Task: estimate the TASK result for Ga vacancy near the interface of coherently strained Al₀.₅Ga₀.₅N on GaN(0001) (interface 1 (Ga-polar (0001) GaN vs Al₀.₅Ga₀.₅N), 4.1 Å into Al₀.₅Ga₀.₅N, 4 N nearest neighbours) (remark: one site in one model; a metastable level in HSE06; the defect moves or rebonds away from this site; the same calculation in HSE06 missed its lab check).
Answer: energy of the +3/+2 transition level relative to the valence-band edge of GaN 0.45 eV

Task: estimate the HISS result for interstitial H near the interface of SiO2 on GaN(1-100) (2.1 Å into the amorphous SiO2 from interface 1, bonded to 1 O at charge +1, bonded to 1 Ga at charge -1) (remark: one site in one model; its depth differs with its charge; the same calculation in HSE06 missed its lab check).
Answer: energy of the +1/-1 transition level relative to the valence-band edge of GaN 3.86 eV

Q: What does TASK give for an N vacancy with added H near the interface of pseudomorphic Al0.25Ga0.75N on GaN(0001) (1.0 Å into the Al0.25Ga0.75N from interface 1, the Ga face, (0001), of GaN against Al0.25Ga0.75N) (remark: one site in one model; the passivant doesn't stay bonded at the defect; the same calculation in HSE06 missed its lab check)?
A: The energy of the +2/0 transition level relative to the valence-band edge of GaN is 1.93 eV.

Q: What does TASK give for a Ga dangling bond (backed by three N) with added H near the interface of Si3N4 on the polar faces of GaN (0.6 Å into the GaN from interface 1, the Ga face, (0001), of GaN against Si3N4) (remark: one site in one model; one charge is only metastable; a lower structure may be missing; the passivant doesn't stay bonded at the defect; a form with H as a separate proton is probably lower; the defect moves or rebonds away from this site; the same calculation in HSE06 missed its lab check)?
A: The energy of the 0/-1 transition level relative to the valence-band edge of GaN is 4.67 eV.

Task: estimate the r²SCAN result for an O vacancy near the interface of Al2O3 on GaN(0001) (4.8 Å into the amorphous Al2O3 from interface 1, the Ga face, (0001), of GaN against Al2O3) (remark: one site in one model; a metastable level in HSE06; the same calculation in HSE06 missed its lab check).
Answer: energy of the +1/0 transition level relative to the valence-band edge of GaN 1.13 eV

Task: estimate the TASK result for interstitial O near the Al₂SiO₅/GaN(0001) interface (3.1 Å into the amorphous Al2SiO5 from interface 2, the N face, (000-1), of GaN against Al2SiO5, bonded to 1 Al + 1 O at charge +1, bonded to 1 Al + 1 Si at charge -2) (remark: one site in one model; a metastable level in HSE06; the defect moves or rebonds away from this site; the same calculation in HSE06 missed its lab check).
Answer: energy of the 0/-1 transition level relative to the valence-band edge of GaN 1.26 eV

Task: estimate the HISS result for interstitial O near the HfO₂/GaN(0001) interface (0.3 Å into the GaN from interface 1, the Ga face, (0001), of GaN against HfO2, bonded to 1 Ga + 1 N at charge 0, bonded to 1 Ga + 2 Hf at charge -2) (remark: one site in one model; a metastable level in HSE06; the defect moves or rebonds away from this site; its depth differs with its charge; the same calculation in HSE06 missed its lab check).
Answer: energy of the 0/-1 transition level relative to the valence-band edge of GaN 2.51 eV and energy of the -1/-2 transition level relative to the valence-band edge of GaN 0.84 eV